[GGA-PBEsol] TiHfSe4 (No. 141), (110) face, 6.2 Å slab: mean nearest-neighbor separation = 2.459 Å, film thickness measured between the outermost atomic centers = 5.830 Å, minimum interatomic distance = 2.414 Å
[MACE-MPA-0+D3(BJ) (machine-learned potential)] CsBr (No. 139), neutral Cs vacancy, -1.5% biaxial (001) strain, 32-atom supercell, Br-rich conditions: E_form = -1.10 eV